We ran learned potential, on a structure that it relaxed and DFT didn't on the (001) surface of Zr5Co4Ni (space group P4/mmm) (slab: large) and found that its machine-learning force field (MLFF) adsorption energy ΔE_ads of O at a geometry relaxed only with the MLFF is -3.71 eV.
We ran DFT-r2SCAN on LaSbSc (space group I4/mmm) and found that its bulk modulus B0 is 62 GPa.
We ran DFT-r2SCAN on a Ca2Pd3(001) slab (space group Cmce) and found that its surface energy σ is 1.0 J/m².
When Br3INb (space group Immm) is calculated with r²SCAN+rVV10, the formation energy per atom is -0.9 eV per atom.
We ran r²SCAN+rVV10 on BiO6RuSr2 (space group C2/m) and found that its shear modulus of elasticity is 38 GPa and its Young's modulus is 105 GPa.
When As4CdGe2Zn (space group I-4) is calculated with DFT-HSE06, the theoretical bandgap is 0.7 eV.
We ran DFT-r2SCAN on a Na2NiO4Pb(111) slab (space group P2/m) and found that its Cl adsorption energy (r2SCAN) is -0.47 eV.
We ran DFT-r2SCAN on a SnZn2Zr(110) slab (space group P4/mmm) and found that its surface energy σ is 1.1 J/m².
We ran r²SCAN+U on the neutral nickel vacancy (VNi) in MgNiO2 (space group R-3m) (Ni-rich chemical potentials) and found that its E_f is 4.5 eV.
We ran DFT-r2SCAN on the (20-1) surface of Pr2IrSi2 (space group C2/m) and found that its electron work function is 2.4 eV.
We ran DFT-r2SCAN on the (010) surface of Ti6Ge5 (space group Ibam) and found that its surface energy σ is 1.6 J/m².
When a Mg2SeTe(102) slab (space group I-42d) is calculated with r²SCAN+rVV10, the surface energy σ is 0.5 J/m².